Crystal; Space group; Case; Method; Remark; Defect formation energy [eV]
In2AlGaO6; R3; neutral missing Ga atom, 40-atom cell, from the pure elements; SevenNet-0 (machine-learned potential); -; 8.01
HfZrSi2O8; I-4m2; neutral Hf-on-Si antisite (site 2 of 2), 36-atom cell, from the pure elements; LDA; -; 1.53
BaCuP; P63/mmc; neutral missing Ba atom, 24-atom cell, from the pure elements; SevenNet-l3i5 (machine-learned potential); -; 2.96
WMo2TiSe8; P-6m2; neutral missing Mo atom, 36-atom cell, from the pure elements; PBE+D3(BJ); -; 5.50
Zn6S2Se3Te; P3m1; neutral Se on the S site (site 2 of 2), 36-atom cell, from the pure elements; PBEsol; -; 0.19
bcc Ta; -; neutral H interstitial, 32-atom cell, from the pure elements; LDA; doubtful: it includes the strain energy of another functional's geometry; -0.94
Ca2AsH; P4/mmm; neutral native As interstitial, 32-atom cell, from the pure elements; MACE-MPA-0 (machine-learned potential); -; 1.02
Tl3Al3P3SbAs2; P31m; neutral missing Tl atom (next to 3 P and 1 Sb), 36-atom cell, from the pure elements; PBEsol; -; 2.88
InGa2SbBi2; P3m1; neutral missing Sb atom, 24-atom cell, from the pure elements; LAK; doubtful: it includes the strain energy of another functional's geometry; 1.83
ordered NiGe0.25Si0.75; Pm; neutral Si on the Ge site, 32-atom cell, from the pure elements; r2SCAN+rVV10; doubtful: it includes the strain energy of another functional's geometry; -0.35
WTaSe3Te; P3m1; neutral Te interstitial, 24-atom cell, from the pure elements; SevenNet-0 (machine-learned potential); doubtful: it includes the strain energy of another functional's geometry; 4.26
NaH6Al3Se2O14; R-3m; neutral native Se interstitial, 26-atom cell, from the pure elements; SevenNet-0 (machine-learned potential); -; 2.14
Ga5P3AsSb; Cm; neutral missing Ga atom (site 5 of 5), 30-atom cell, from the pure elements; PBEsol; doubtful; 1.56
Mg2Zn2S3Se; P3m1; neutral Mg-on-Zn antisite (next to 1 S and 3 Se), 32-atom cell, from the pure elements; PBEsol; -; -1.00
K3P; P63/mmc; neutral missing P atom, 24-atom cell, K-rich; PBE; doubtful: it includes the strain energy of another functional's geometry; 1.84
TiTaNi4; F-43m; neutral Ni on the Ta site, 24-atom cell, from the pure elements; RPBE; doubtful: it includes the strain energy of another functional's geometry; -0.46
fluorite-type Al2Cu; Fm-3m; neutral Cu vacancy, 24-atom cell, Al-rich; PET-MAD-S 1.6 (machine-learned potential); -; 1.31
LaAu2; Imma; neutral H interstitial, 24-atom cell, La-rich; PBE+D3(BJ); doubtful: it includes the strain energy of another functional's geometry; 0.05
monoclinic NaOH; -; neutral missing Na atom, 24-atom cell, from the pure elements; PBE+D3(BJ); doubtful: it includes the strain energy of another functional's geometry; 4.07
ZrTiNO; R3m; neutral missing Ti atom, 28-atom cell, from the pure elements; PBEsol; -; 1.28
AlSi2TaO8; I-4m2; neutral missing Si atom (site 2 of 2), 24-atom cell, from the pure elements; LAK; doubtful: it includes the strain energy of another functional's geometry; 11.69
LiNiP2O7; C2; neutral P vacancy, 33-atom cell, from the pure elements; r2SCAN+rVV10; doubtful: it includes the strain energy of another functional's geometry; 10.94
Mg4PbP2As2; P4/mmm; neutral F interstitial, 36-atom cell, from the pure elements; SevenNet-l3i5 (machine-learned potential); -; -2.28
ordered InSb0.25P0.75; P-43m; neutral P on the Sb site, 32-atom cell, from the pure elements; r2SCAN; doubtful: it includes the strain energy of another functional's geometry; -0.67
TiNbCN; R3m; neutral native C interstitial, 28-atom cell, from the pure elements; PBEsol; -; 4.51
HfTiMo2Si4; C2/m; neutral B interstitial, 32-atom cell, from the pure elements; r2SCAN+D3(BJ)-ATM; doubtful: it includes the strain energy of another functional's geometry; 0.47
GeSi4; Imma; neutral Si vacancy (site 2 of 4), 30-atom cell, Ge-rich; RPBE; doubtful: it includes the strain energy of another functional's geometry; 2.88
MgAg2; Cmcm; neutral Ag on the Mg site, 36-atom cell, Mg-rich; PBEsol; -; 0.79
MgPbI4; P-3m1; neutral Pb vacancy, 24-atom cell, from the pure elements; MACE-MPA-0 (machine-learned potential); doubtful: it includes the strain energy of another functional's geometry; 2.50
HfSeTe; P3m1; neutral Se-on-Te antisite, 27-atom cell, from the pure elements; PET-OMat-S (machine-learned potential); doubtful: it includes the strain energy of another functional's geometry; -0.80
ordered Mg0.75Cd0.25Cu2; P-4m2; neutral missing Mg atom (next to 12 Cu and 4 Mg), 24-atom cell, from the pure elements; r2SCAN; -; 1.67
TiIrO4; Cmmm; neutral missing Ir atom, 24-atom cell, from the pure elements; LAK; doubtful: it includes the strain energy of another functional's geometry; 4.70